Mg₃CdTe₄ in P-43m, sodium replacing magnesium (Na_{Mg}), alloy with an ordered atomic arrangement | DD-RSH-CAM | minimum Na–Te interatomic distance in charge state +1: 2.83 Å | Na displacement from the ideal lattice site, charge state +1: 0.80 Å